Formula & Space group & Method & Electron band mass [mₑ] \\
\hline
BiS$_4$Sb$_3$SeTe & Cm & DFT-LDA & 0.45 \\